At the rev-vdW-DF2 level, PbTiCSe (space group R3m) (+1.5% biaxial strain in the (0001) plane) shows a theoretical band gap of 0.4 eV.
At the PBE level, Mo₃WS₄Se₄ (space group P3m1) ((0001) in-plane biaxial strain of -2.4%) shows a theoretical band gap of 0.5 eV.
At the PBEsol level, Hf2SnSiO8 (space group I-4m2) shows a theoretical band gap of 3.3 eV.
According to GFN1-xTB (tight binding), ReMo₂WS₈ (space group Pmm2) (+1% [100] uniaxial strain) (remark: doubtful: it relaxed to a cell whose proportions differ from the given one's by over 8%) has a theoretical band gap of 0.0 eV.
At the PBE0@PBE level, Os₂Si₃ (space group Pbcn) (+3% biaxial strain parallel to (001), zero out-of-plane strain) shows a theoretical band gap of 2.5 eV. As measured, unstrained Os2Si3 (orthorhombic, Pbcn) has a band gap of 2.3 eV.
At the PBEsol level, Cu6GaSn (space group Pmm2) (-1.6% biaxial strain in the (001) plane) shows a theoretical band gap of 0.0 eV.
At the PW91 level, TiW (space group Pm-3m) (+2.4% uniaxial strain along [111], other dimensions held) shows a theoretical band gap of 0.0 eV.
According to HSE06@PBE, Zr₂CaBaO₆ (space group Imm2) has a theoretical band gap of 5.6 eV.